DFT results

DFT-r2SCAN predicts that monoclinic Ge2Ho2Rh [C2/m] has an imaginary part of the interband dielectric function at 3 eV of 12 and an imaginary part of the interband dielectric function at 5 eV of 9.1.

DFT-r2SCAN predicts that cubic Bi2PPd6 [Fm-3m] has a L* of 82, a color coordinate a* of 0.00, a b* (CIELAB color) of 0.00 and a C*ab of 1.

r2SCAN+rVV10 gives triclinic C10H18BF3NO3PS [P-1] a formation energy per atom of -0.49 eV atom⁻¹.

DFT-r2SCAN predicts that tetragonal CoRh2Sc3 [P4/mmm] has a plasma frequency of 3.98 eV, an rms electron group velocity at EF of 5.73 ×10⁵ m/s, a ρλ of 19.3 ×10⁻¹⁶ Ω m², a smallest intraband plasma frequency of 3.78 eV, a maximum Drude plasma frequency of 4.36 eV and an electrical resistivity times electron mean free path (ρ·λ) for transport along the best axis of 16.9 ×10⁻¹⁶ Ω m².

DFT-r2SCAN gives rhombohedral CrMn3S6 [R-3] a normalized volume derivative of the magnetic moment, (V/M)(dM/dV) of 0.36 and a bulk modulus (K) of 61.3 GPa.

DFT-r2SCAN gives quaternary Heusler CoFeMnSi a mean Bader charge on manganese atoms of 0.22 e, a mean Bader charge on iron atoms of 0.22 e, a mean Bader charge on cobalt atoms of -0.26 e and a mean Bader charge on silicon atoms of -0.18 e.

r2SCAN+rVV10 shifted to the HSE06 gap predicts that InTeF [P21/m] has a computed optical absorption onset relative to Eg of 0.24 eV, a direct absorption onset at α = 10 μm⁻¹ of 2.70 eV, an α_dir(589 nm) of 2.0 per μm and a maximum theoretical PV efficiency for a 0.5-micrometer-thick absorber (direct absorption only) of 22.0 %.

DFT-r2SCAN gives Y2RuCu [P4/mmm] an elastic stiffness C11 of 169 GPa, an elastic stiffness C12 of 52.6 GPa, an elastic stiffness C13 of 59.8 GPa, an elastic stiffness C33 of 132 GPa, an elastic stiffness C44 of 38.1 GPa and an elastic stiffness C66 of 25.7 GPa.

DFT-r2SCAN gives monoclinic F4InNaZn [P21/m] a mean Bader charge on sodium atoms of 0.91 e, a mean Bader charge on zinc atoms of 1.05 e, a mean Bader charge on indium atoms of 1.22 e and a mean Bader charge on fluorine atoms of -0.80 e.

r2SCAN + spin-orbit coupling gives orthorhombic CF3Na2O3Y [Pbca] a magnitude of the valence-band spin splitting of 0.00 meV, a linear spin-splitting coefficient for holes of 0.00 eV Å, a spin splitting of the conduction band of 0.00 meV and a conduction band spin splitting parameter αc of 0.00 eV Å.

r2SCAN+U gives trigonal CdF6MnPb [P-31c] a formation energy per atom of -2.63 eV atom⁻¹.

DFT-r2SCAN predicts that Pt3GeSi2 [P21/m] has a real dielectric function ε1(633 nm) of 4.2 and an imaginary part of the relative permittivity at 633 nm of 16.

r2SCAN+rVV10 gives cubic K2Pb2S3 [I213] a mean Bader charge on potassium atoms of 0.79 e, a mean Bader charge on lead atoms of 0.92 e and a mean Bader charge on sulfur atoms of -1.14 e.

DFT-r2SCAN predicts that Rh2AgZn3 [P4/mmm] has a reflectance at 450 nm of 51 %, a reflectance at 550 nm of 57 %, a reflectance at 633 nm of 58 % and a reflectance at 650 nm of 57 %.

DFT-r2SCAN predicts that hexagonal NiW4Zr9 [P63/mmc] has an unscreened plasma energy of the conduction electrons of 1.93 eV, a minimum unscreened ħω_p over polarizations of 1.87 eV, a lowest plasmon energy ħω_pl of 18.63 eV, a Q_LSP (−ε′/ε″) at 633 nm of 0.13, a total solar absorptance of an opaque surface of 38 % and a luminous transmittance of a 10 nm thick film of 19 %.

r2SCAN+rVV10 gives orthorhombic P2S3 [Pmn21] an electron m* (∥ c) of 0.95 mₑ, a conduction-band effective mass along a of 1.7 mₑ and an electron effective mass along the b axis of 2.3 mₑ.

DFT-HSE06 predicts that monoclinic Al2Li2N8OSr4Ta2 [P21/c] has a computed VBM–CBM gap of 3.76 eV.

r2SCAN+rVV10 predicts that triclinic C18H14Cl2OTi [P-1] has an electron effective mass for density of states calculations of 20 mₑ, a conduction-band effective DOS at room temperature of 2.3e+21 per cm³, an energy separation between the two lowest conduction bands of 0.00 eV, a hole mass of 16 mₑ, a density of states effective mass of holes of 9.0 mₑ and a NV (300 K) of 6.8e+20 per cm³.

r2SCAN+rVV10 predicts that monoclinic K2NpS3 [C2/m] has an effective mass of holes at 7° to the a-axis of 6.2 mₑ and an effective hole mass along a direction tilted 7° from the normal to the a–b plane of 25 mₑ.

r2SCAN + spin-orbit coupling gives triclinic C10H15Cl [P-1] a magnitude of the valence-band spin splitting of 0.00 meV, a linear spin-splitting coefficient for holes of 0.00 eV Å, a spin splitting of the conduction band of 0.00 meV and a conduction band spin splitting parameter αc of 0.00 eV Å.

DFT-r2SCAN predicts that cubic Ga2Gd3Ni6 [Im-3m] has a modulus of rigidity (G) of 54.8 GPa, a Young's modulus of 141 GPa, a Poisson ratio of 0.28, a calculated density of 9.13 g/cc, a bulk modulus (K) of 108 GPa and a universal anisotropy index (5G_V/GR + KV/KR − 6) of 0.47.

r2SCAN+rVV10 gives C8H6O5Pb [P21/c] a mean Pb Bader volume of 22.3 Å^3, a mean H Bader volume of 4.6 Å^3, a mean C Bader volume of 9.1 Å^3 and a mean O Bader volume of 15.9 Å^3.

DFT-r2SCAN gives Zr6CuSn2 [P-62m] a cell volume per atom of 21.8 Å³ per atom.

DFT-r2SCAN gives monoclinic Ce3IS8Si2 [C2/c] a Si-site Vzz of -0.94 ×10²¹ V/m², a quadrupole asymmetry parameter for silicon of 0.44, an I-site Vzz of -20.0 ×10²¹ V/m², a quadrupole asymmetry parameter for iodine of 0.37, an I quadrupolar coupling constant CQ (absolute value) of 333 MHz and a highest nuclear quadrupole resonance frequency of iodine of 97.5 MHz.

DFT-r2SCAN gives Au4In3Sn3 [Cm] a nearest-neighbour Au–In distance of 2.78 angstrom and a nearest-neighbour Au–Sn distance of 2.79 angstrom.

r2SCAN+rVV10 gives monoclinic C6H10N4 [P21/c] a conduction-band effective mass of 2.00 mₑ.

r2SCAN+U predicts that tetragonal Ba2CrO6Sn [I4/mmm] has a Ba-site Vzz of 3.87 ×10²¹ V/m², a quadrupole asymmetry parameter for barium of 0.00, a Ba quadrupolar coupling constant CQ (absolute value) of 22.1 MHz, a highest nuclear quadrupole resonance frequency of barium of 11.1 MHz, a Cr-site Vzz of -6.83 ×10²¹ V/m² and a quadrupole asymmetry parameter for chromium of 0.00.

DFT-r2SCAN predicts that Mg2Rh3Si [Cmmm] has an unscreened plasma energy of the conduction electrons of 4.73 eV, a minimum unscreened ħω_p over polarizations of 4.44 eV, a lowest plasmon energy ħω_pl of 18.42 eV, a Q_LSP (−ε′/ε″) at 633 nm of 0.11, a total solar absorptance of an opaque surface of 43 % and a luminous transmittance of a 10 nm thick film of 27 %.

DFT-r2SCAN gives Ca2Mg2Zn [Cmc21] a nearest-neighbour Mg–Zn distance of 2.80 angstrom and a nearest-neighbour Ca–Zn distance of 3.13 angstrom.

DFT-r2SCAN predicts that tetragonal RhRu5V2 [I4/mmm] has a nearest-neighbour Ru–Ru distance of 2.67 angstrom, a nearest-neighbour V–Rh distance of 2.67 angstrom and a nearest-neighbour V–Ru distance of 2.67 angstrom.

DFT-r2SCAN predicts that hexagonal Ni6TaTi [P-6m2] has a bulk modulus B0 of 230 GPa.

r2SCAN+rVV10 predicts that monoclinic Cl8KNpPb2 [P2/m] has an electron effective mass for density of states calculations of 4.5 mₑ, a conduction-band effective DOS at room temperature of 2.4e+20 per cm³, a separation between the lowest conduction band and the next one of the same spin of 0.01 eV, an energy distance to the bottom of the conduction band of opposite spin of 0.08 eV, a hole mass of 14 mₑ and a density of states effective mass of holes of 9.8 mₑ.